Crystal & Symmetry & Method & E_form [eV per atom] & measured \\
\hline
cubic GaTl2NaF6 & Fm-3m & HSE06 & -2.48 & - \\
hexagonal NaUO5B & P63/mmc & r2SCAN & -2.84 & - \\
orthorhombic IrLaC2 & Amm2 & r2SCAN & -0.39 & - \\
tetragonal Pt2Os6Ta5Sc5 & P4mm & r2SCAN & -0.70 & - \\
monoclinic NaLaO2 (sodium lanthanum oxide) & C2/c & r2SCAN & -2.86 & - \\
orthorhombic SnNi2Tm & Pnma & r2SCAN & -0.46 & - \\
rhombohedral LuRbO2 & R-3m & r2SCAN+rVV10 & -3.01 & - \\
rhombohedral MoTaKO6 & R3 & r2SCAN & -2.50 & - \\
hexagonal Ni3LiB2 & P6222 & PBE & -0.35 & - \\
Li3CuMn4O12 & Imm2 & r2SCAN & -1.62 & - \\
rhombohedral SnFe2CoO6 & R3 & r2SCAN+U & -1.66 & - \\
orthorhombic GaNiYb2 & Amm2 & r2SCAN & -0.43 & - \\
hexagonal NaSe (sodium diselenide) & P-6m2 & r2SCAN & -0.97 & NaSe (P-62m): formation enthalpy = -194.2 kJ/mol, or -1.006 eV/atom \\
tetragonal PaCe5 & I41/amd & r2SCAN & 0.03 & - \\
monoclinic RbCsO & P2/m & r2SCAN+rVV10 & -1.13 & - \\
monoclinic Mn5O6 & C2 & r2SCAN+U & -1.95 & - \\